crystal & space group & system & theory & remark & E$_f$ [eV] \\
\hline
Cd$_2$SSe & P$\bar{1}$, no. 2 & neutral cadmium vacancy (VCd) (next to 2 S and 4 Se), 36-atom cell, chemical potentials of the pure elements & SG4 & doubtful: it includes the strain energy of another functional's geometry & 2.1 \\
CaLa$_3$Pt$_2$ & Pmc2$_1$, no. 26 & neutral calcium on the platinum site (CaPt) (next to 2 Ca and 5 La), 24-atom cell, chemical potentials of the pure elements & optB88-vdW & doubtful: it includes the strain energy of another functional's geometry & 4.4 \\
Zn$_2$SnSi$_2$O$_8$ & C2/m, no. 12 & neutral interstitial hydrogen atom ($\mathrm{H_{i}}$), 26-atom cell, chemical potentials of the pure elements & r2SCAN+rVV10 & - & 1.2 \\
Mg$_2$Zn$_4$Se$_3$Te$_3$ & Cm, no. 8 & neutral tellurium on the selenium site (TeSe) (site 3 of 3), 36-atom cell, chemical potentials of the pure elements & r²SCAN & - & 0.6 \\